Simulation summary

RhAl (#221), In impurity, rich limits from the elemental reference phases or the onset of spontaneous vacancy formation, neglecting secondary compound phases
functional: RPBE on r2SCAN geometries
remark: the same calculation in r2SCAN missed its lab check; may not be converged with the cell's size; this route is in doubt
activation energy for Rh-vacancy-mediated diffusion at equilibrium under Rh-rich conditions, referenced to the most stable site: 8.42 eV
Q (V_Rh mechanism, equilibrium, Al-rich, from the most stable site): 3.66 eV